DFT results

| Compound | System | Functional | Remark | Result |
|---|---|---|---|---|
| α-cristobalite SiO2(101) with 4.9 single silanols per nm² | reaction O-Sn(NMe2)3* + H2O + H2O → O-Sn(NMe2)2(OH)* + HNMe2 + H2O (co-reactant's ligand exchange; following O-H* + Sn(NMe2)4 → O-Sn(NMe2)3* + HNMe2; the grafted Sn is bonded to one O of the surface), 1.63 nm² cell | HSE06-D3(BJ)//r2SCAN+rVV10 | r2SCAN+rVV10 missed its lab check on barriers | activation energy with respect to the adsorbed reactant 0.34 eV; TS energy vs. separated reactants -0.86 eV; reverse activation energy from the adsorbed products 0.58 eV; ΔE‡_overall, largest rise from any state to a subsequent one, desorption step included 1.29 eV |
| surface reaction CNH_ads → NH_ads + C_ads at the Al-terminated (100) surface of RuAl | - | optB88-vdW//rev-vdW-DF2 | not checked against measurements | reaction energy relative to isolated adsorbed species, without coadsorbate interactions 0.20 eV |